Calculated properties

Compound, Space group, System, Functional, Remark, Result
In3Al3Sb4As2, P3m1, -, DFT (r2SCAN), -, heat of formation -0.3 eV atom⁻¹
4H-S₂Sn, -, under 8 GPa, r²SCAN+D3(BJ), -, relative change in volume ΔV/V_0 -13.96 %
Mg₂Pb₂Se₅Sn, "I4/mmm, No. 139", -, PET-OMAD-S (machine-learned potential), without LO-TO splitting, ω_max(Γ) 237 cm⁻¹
Ge₃Nb₅, "I4/mcm, No. 140", under 15 GPa, HSEsol, -, volume 15 Å3/atom